Calculations on a Cl_Te center (next to 3 In) in AgIIn2Te3 (space group Cm) (5.56% Cl doping) with r2SCAN yield a calculated largest gap near EF of 0.580 eV and a calculated HOMO-LUMO gap of 0.000 eV.
With mBEEF, we obtain for a (001)-oriented CdFrI3 surface (space group C2/m) (t_film = 18.2 Å) an IP of 6.48 eV.
Calculations on CmPd3 (space group Pm-3m) with r2SCAN (remark: not the ground state) yield a magnetic moment per atom of 1.78 μ_B/atom.
Calculations on a (0001)-oriented Al3Mo2V2 surface (space group R-3m) (t_film = 6.1 Å) with r2SCAN yield a calculated VBM–CBM gap of 0.00 eV.